DFT results

In4Ga2PAs5 in C2, neutral P-on-In antisite (next to 3 As and 1 P), 36-atom cell, from the pure elements
functional: r2SCAN+rVV10
E_form: 2.54 eV

Ba4Bi2O in P21/m, No. 11, neutral Ba monovacancy (site 3 of 3), 28-atom supercell, referenced to the pure elements
functional: DFT-r2SCAN
E_form: 3.60 eV

Cd3Hg3S4Se2 in P3m1, neutral S vacancy (site 1 of 4), 36-atom cell, from the pure elements
functional: DFT-r2SCAN
E_form: 1.46 eV

Ag2SnSb in P21/m, No. 11, neutral antisite Ag on the Sn sublattice, 32-atom supercell, referenced to the pure elements
functional: DFT-r2SCAN
E_form: 0.12 eV